DFT results

Calculations on the reactant complex of the gas-phase oxidative addition Rh(EtCp) + H2S → RhH(EtCp)(SH) (triplet) with PBE0-D3(BJ)//ωB97X-D3(BJ) (remark: not checked against measurements) yield a 298 K enthalpy referenced to the isolated reactants of -110.6 kJ/mol.
Calculations on the gas-phase ScBr$_3$···Ga(CH$_3$)$_3$ adduct formed prior to ligand exchange to Sc(CH$_3$)Br$_2$ and Ga(CH$_3$)$_2$Br (singlet) with ωB97M-V//ωB97X-D3(BJ) (remark: not checked against measurements) yield a 298 K enthalpy referenced to the isolated reactants of -79.6 kJ/mol.
With r2SCAN-D4//ωB97X-D3(BJ), we obtain for the reactant complex of the gas-phase oxidative addition Rh(Me-amd)(CO) + H2S → RhH(Me-amd)(SH)(CO) (singlet; Me-amd: N,N'-dimethylacetamidinate) (remark: not checked against measurements) a 298 K enthalpy referenced to the isolated reactants of -137.8 kJ/mol.
Calculations on a ligand-transfer intermediate in the gas-phase reaction AlH(C$_2$H$_5$)$_2$ + BH$_3$ → AlH$_2$(C$_2$H$_5$) + BH$_2$CH$_2$CH$_3$ (singlet, with both the old and the new bonds) with ωB97M-V//ωB97X-D3(BJ) (remark: not checked against measurements) yield a 298 K enthalpy referenced to the isolated reactants of -143.7 kJ/mol.
With PW6B95-D3(BJ)//ωB97X-D3(BJ) (ωB97X-V for some structures), we obtain for the product complex of the gas-phase ligand exchange WH3(O)F + SiH4 → WH4(O) + SiH3F (singlet) (remark: not checked against measurements) a 298 K enthalpy referenced to the isolated reactants of -30.3 kJ/mol.
Calculations on the reactant complex of the gas-phase ligand exchange SiHCl2CH3 + Al(CH3)3 → SiHCl(CH3)2 + Al(CH3)2Cl (singlet) with PW6B95-D3(BJ)//ωB97X-D3(BJ) (remark: not checked against measurements) yield a 298 K enthalpy referenced to the isolated reactants of -28.6 kJ/mol.
Calculations on the product complex of the gas-phase protolysis Sc(acac)3 + HI → Sc(acac)2I + Hacac (singlet; Hacac: acetylacetone (enol), acac: acetylacetonate) with PW6B95-D3(BJ)//ωB97X-D3(BJ) (remark: not checked against measurements) yield a 298 K enthalpy referenced to the isolated reactants of -38.9 kJ/mol.
Calculations on an intermediate of the proton-transfer (protolysis) reaction RhF$_6$ + HCl → RhClF$_5$ + HF in the gas phase (quartet, whose only reacting bonds are the old Rh-F and the new H-F) with ωB97M-V//ωB97X-D3(BJ) (remark: not checked against measurements) yield a 298 K enthalpy referenced to the isolated reactants of -93.7 kJ/mol.